Computed values

Calculations on FeHf2In in P4/mmm with DFT (LDA) (remark: doubtful: it relaxed to a cell whose proportions differ from the given one's by over 8%) yield a net magnetization of 0.00 Bohr magnetons per atom.

With DFT (LDA), we obtain for Co5Zr in F-43m (-1.2% uniaxial strain along [111]) a net magnetization of 0.98 Bohr magnetons per atom.